Formula & Case & Theory & Remark & Result \\
\hline
Si$_{0.5}$Ge$_{0.5}$(100)-(2×1):H with one H per dimer atom & Cl atom (in Cl3Zr; bonded to Zr; one of 3 alike) of the adsorbed product of the step Si-H* + ZrCl4 → Si-ZrCl3* + HCl, surface concentration Γ = 0.82 nm⁻² & r2SCAN on r2SCAN+rVV10 geometries & one random arrangement of the alloy; the product may have lower forms & Bader charge of Cl (ground state) -0.61 e; Bader charge of Cl (with the core hole, counting its charge) 0.06 e; adsorbate's gain of Bader electrons with the core hole (which overstates the charge transfer) 0.32; range of the initial-state Cl 2p3/2 shifts over the like atoms (highest less lowest) 0.06 eV \\
bare β-Si$_3$N$_4$ (0001) surface & Cl atom (bonded to Si of the surface) of the adsorbed product of the step SiCl3* → SiCl2* + Cl* (earlier: Si2Cl6 dissociates at its bond to SiCl3; SiCl3 = trichlorosilyl), surface concentration Γ = 0.67 nm⁻² & r2SCAN on r2SCAN+rVV10 geometries & the surface is metastable, as it has a lower form; the product may have lower forms & Bader charge of Cl (ground state) -0.77 e; Bader charge of Cl (with the core hole, counting its charge) 0.00 e; adsorbate's gain of Bader electrons with the core hole (which overstates the charge transfer) 0.16 \\
hydroxylated (0001) slab of wurtzite ZnO (bridging OH: 5.6 nm⁻²) & Cl atom (bonded to Zn of the surface) of reacted AlCl3 (split into AlCl2 (on O and Zn) and Cl (on Zn)), surface concentration Γ = 0.92 nm⁻² & r2SCAN on r2SCAN+rVV10 geometries & the slab has an unscreened polarization field; other products may be lower & Bader charge of Cl (ground state) -0.68 e; Bader charge of Cl (with the core hole, counting its charge) 0.02 e; adsorbate's gain of Bader electrons with the core hole (which overstates the charge transfer) 0.28 \\
bare, unpassivated amorphous HfO$_2$ & Cl atom (bonded to Hf of the surface) of reacted HCl (split into Cl (on Hf) and H (on O)), surface concentration Γ = 0.84 nm⁻² & r2SCAN on r2SCAN+rVV10 geometries & one small patch, and a learned potential made the glass; other products may be lower & Bader charge of Cl (ground state) -0.67 e; Bader charge of Cl (with the core hole, counting its charge) 0.08 e; adsorbate's gain of Bader electrons with the core hole (which overstates the charge transfer) 0.25 \\
AlN(0001), with OH on three in four of the top Al atoms and H2O on the rest & Cl atom (bonded to Si; accepting an H bond from O; one of 2 alike) of intact adsorbed SiCl4, coverage 1.00 per nm² & r2SCAN on r2SCAN+rVV10 geometries & the slab has an unscreened polarization field; the surface is metastable, as it has a lower form; partly dissociated, with a bond stretched by over 18%; a bond of the surface opens & Bader charge of Cl (ground state) -0.73 e; Bader charge of Cl (with the core hole, counting its charge) 0.01 e; adsorbate's gain of Bader electrons with the core hole (which overstates the charge transfer) 0.14 \\
OH-terminated m-ZrO$_2$($\bar{1}$11) (4.5 bridging OH nm⁻²) & Cl atom (bonded to Si, and to Zr of the surface; one of 2 alike) of intact adsorbed SiCl4, surface concentration Γ = 0.75 nm⁻² & r2SCAN on r2SCAN+rVV10 geometries & partly dissociated, with a bond stretched by over 18%; a bond of the surface opens & Bader charge of Cl (ground state) -0.73 e; Bader charge of Cl (with the core hole, counting its charge) -0.02 e; adsorbate's gain of Bader electrons with the core hole (which overstates the charge transfer) 0.21; range of the initial-state Cl 2p3/2 shifts over the like atoms (highest less lowest) 0.15 eV \\